Calculated properties

MgNiGa4O8 [R3m] / r2SCAN+U / m*_DOS (electrons): 0.28 m_e / effective density of states for electrons at T = 300 K: 3.7e+18 cm⁻³ / energy distance to the next-lowest conduction band with the same spin orientation: 2.25 eV / hole effective mass mp*: 8.8 m_e / density-of-states mass md* for holes: 21 m_e / effective density of states at the valence band edge at 300 K: 2.4e+21 cm⁻³
La₂Ni₂O₅ [P4₂/m] / r2SCAN+U / m*_DOS (electrons): 3.8 m_e / effective density of states for electrons at T = 300 K: 1.8e+20 cm⁻³ / energy difference between the first and second conduction bands: 0.06 eV / hole effective mass mp*: 22 m_e / density-of-states mass md* for holes: 33 m_e / effective density of states at the valence band edge at 300 K: 4.7e+21 cm⁻³
KLa5S8 [I-4] / r²SCAN / m*_DOS (electrons): 0.88 m_e / effective density of states for electrons at T = 300 K: 2.1e+19 cm⁻³ / energy difference between the first and second conduction bands: 0.13 eV / hole effective mass mp*: 1.4 m_e / density-of-states mass md* for holes: 4.2 m_e / effective density of states at the valence band edge at 300 K: 2.2e+20 cm⁻³
CsSeO₃F [P2₁/c] / r²SCAN / m*_DOS (electrons): 0.72 m_e / effective density of states for electrons at T = 300 K: 1.5e+19 cm⁻³ / energy difference between the first and second conduction bands: 0.66 eV / hole effective mass mp*: 49 m_e / density-of-states mass md* for holes: 27 m_e / effective density of states at the valence band edge at 300 K: 3.5e+21 cm⁻³
Na₄USe₅ [I4/m] / r2SCAN+rVV10 / m*_DOS (electrons): 34 m_e / effective density of states for electrons at T = 300 K: 5.1e+21 cm⁻³ / energy difference between the first and second conduction bands: 0.06 eV / hole effective mass mp*: 4.2 m_e / density-of-states mass md* for holes: 7.4 m_e / effective density of states at the valence band edge at 300 K: 5.1e+20 cm⁻³
GeSe [R3m] / r²SCAN / m*_DOS (electrons): 0.59 m_e / effective density of states for electrons at T = 300 K: 1.1e+19 cm⁻³ / energy difference between the first and second conduction bands: 0.81 eV / hole effective mass mp*: 0.30 m_e / density-of-states mass md* for holes: 1.9 m_e / effective density of states at the valence band edge at 300 K: 6.7e+19 cm⁻³
CsBa2PuO6 [P21/c] / r²SCAN / m*_DOS (electrons): 11 m_e / effective density of states for electrons at T = 300 K: 9.8e+20 cm⁻³ / energy distance to the next-lowest conduction band with the same spin orientation: 0.00 eV / absolute energy difference between the majority- and minority-spin conduction band edges: 0.14 eV / hole effective mass mp*: 2.0 m_e / density-of-states mass md* for holes: 1.2 m_e
KLaS₂ [P6₃/mmc] / r2SCAN+rVV10 / m*_DOS (electrons): 1.7 m_e / effective density of states for electrons at T = 300 K: 5.3e+19 cm⁻³ / energy difference between the first and second conduction bands: 0.26 eV / hole effective mass mp*: 1.7 m_e / density-of-states mass md* for holes: 6.1 m_e / effective density of states at the valence band edge at 300 K: 3.8e+20 cm⁻³
Ag₂F₃ [C2/c] / r²SCAN / m*_DOS (electrons): 5.8 m_e / effective density of states for electrons at T = 300 K: 3.5e+20 cm⁻³ / energy distance to the next-lowest conduction band with the same spin orientation: 0.00 eV / hole effective mass mp*: 3.2 m_e / density-of-states mass md* for holes: 3.4 m_e / effective density of states at the valence band edge at 300 K: 1.6e+20 cm⁻³
BaSi₂O₅ [C2/c] / r²SCAN / m*_DOS (electrons): 0.48 m_e / effective density of states for electrons at T = 300 K: 8.4e+18 cm⁻³ / energy difference between the first and second conduction bands: 0.72 eV / hole effective mass mp*: 11 m_e / density-of-states mass md* for holes: 6.2 m_e / effective density of states at the valence band edge at 300 K: 3.9e+20 cm⁻³
Rb₂CaI₂Br₂ [I4/mmm] / r2SCAN+rVV10 / m*_DOS (electrons): 0.37 m_e / effective density of states for electrons at T = 300 K: 5.6e+18 cm⁻³ / energy difference between the first and second conduction bands: 0.04 eV / hole effective mass mp*: 2.5 m_e / density-of-states mass md* for holes: 5.7 m_e / effective density of states at the valence band edge at 300 K: 3.4e+20 cm⁻³
UTaO₅ [P222₁] / r2SCAN+U / m*_DOS (electrons): 3.3 m_e / effective density of states for electrons at T = 300 K: 1.5e+20 cm⁻³ / energy distance to the next-lowest conduction band with the same spin orientation: 0.00 eV / hole effective mass mp*: 19 m_e / density-of-states mass md* for holes: 14 m_e / effective density of states at the valence band edge at 300 K: 1.3e+21 cm⁻³